| Formula | Space group | Theory | Remark | Net moment [μB/atom] | experiment |
|---|---|---|---|---|---|
| SrCa(O$_2$)(OH)$_2$ | P2$_1$/m | DFT (r2SCAN) | - | 0.00 | - |
| ScNiCu | I4mm | DFT (r2SCAN) | - | 0.00 | - |
| Ba$_2$La$_2$GeS$_3$ | Pmma | DFT-PBEsol | - | 0.00 | - |
| Cs$_3$Cu$_2$AlMo$_4$O$_{16}$ | I-42d | r²SCAN+U | - | 0.00 | - |
| Zr$_{19}$MoSb$_{12}$N$_3$Te | P312 | DFT (r2SCAN) | - | 0.00 | - |
| tritin tetroxide (Sn$_3$O$_4$) | P2$_1$/c | hybrid DFT (HSE06) | - | 0.00 | - |
| Na$_{26}$YNb$_7$O$_{32}$ | P1 | DFT (r2SCAN) | - | 0.00 | - |
| Tb$_2$C$_2$Te | C2/c | DFT (r2SCAN) | 4f moments left out | 0.00 | - |
| Ga$_7$BN$_8$ | Cm | hybrid DFT (HSE06) | - | 0.00 | - |
| RbCu$_2$TaS$_4$ | C2/m | DFT (r2SCAN) | - | 0.00 | - |
| CrCo$_{31}$Si$_{15}$B | Pm | DFT (r2SCAN) | the magnetic order is undecided | 0.57 | - |
| Ca$_3$InTe$_4$ | Pm-3m | DFT (r2SCAN) | - | 0.00 | - |
| Cd2Rh2O7 | Fd-3m | DFT (r2SCAN) | - | 0.32 | - |
| ZnAlCrS$_4$ | P4$_1$22 | DFT (r2SCAN) | - | 0.00 | - |
| BaY$_2$Hf$_3$Te$_3$ | I4/mmm | DFT (r2SCAN) | - | 0.00 | - |
| NaAgAuTaO4 | P2/c | hybrid DFT (HSE06) | - | 0.00 | - |
| Pb$_3$TiO$_5$ | P2$_1$ | hybrid DFT (HSE06) | - | 0.00 | - |
| Pd$_{12}$AuSb$_3$ | P4/mmm | DFT (r2SCAN) | - | 0.00 | - |
| K$_3$LaF$_6$ | P2$_1$/c | DFT (r2SCAN) | - | 0.00 | - |
| antiperovskite Ca$_3$BiN | Pm-3m | DFT (r2SCAN) | - | 0.00 | - |
| Zn$_2$Ge$_2$AsP$_3$ | C2 | DFT (r2SCAN) | - | 0.00 | - |
| BaZn$_7$Sc$_{16}$O$_{32}$ | P-43m | r²SCANh | - | 0.00 | - |
| Si39C41 | P1 | DFT (r2SCAN) | - | 0.00 | - |
| Mg$_2$CdZn$_2$S$_5$ | Pm | DFT (r2SCAN) | - | 0.00 | - |
| silver iron sulfide (AgFeS$_2$) | Pna2$_1$ | DFT (r2SCAN) | - | 0.00 | - |
| Rb$_3$ScBr$_6$ | P2$_1$/c | r²SCAN+rVV10 | - | 0.00 | - |
| BeTa12Mo11O48 | Fmm2 | r²SCAN+U | the magnetic order is undecided | 0.03 | - |
| K$_2$Ni$_9$B$_6$ | R-3c | DFT (r2SCAN) | - | 0.00 | - |
| CaAgMo$_2$O$_8$ | C2 | r²SCAN+U | - | 0.00 | - |
| Ca$_8$Cd$_2$As$_2$S$_7$ | R-3m | r²SCAN+rVV10 | - | 0.00 | - |
| WTcIr2 | Ama2 | DFT (r2SCAN) | - | 0.00 | - |
| A15 Fe | Pm-3n | DFT (r2SCAN) | - | 2.69 | Fe (bcc, Im-3m): saturation moment per atom = 2.219 μB (extrapolated to 0 K) |